Calculated properties

CH3C(CH3)NC(CH3)N/CoSi(100) with mixed Co/Si termination by r2SCAN+rVV10//rev-vdW-DF2 (remark: the same calculation in rev-vdW-DF2 missed its lab check; the energy of spin polarization is rev-vdW-DF2's; the slab's lower magnetic state isn't used) -> formation energy (against CH4(g), NH3(g) and H2(g)) 4.83 eV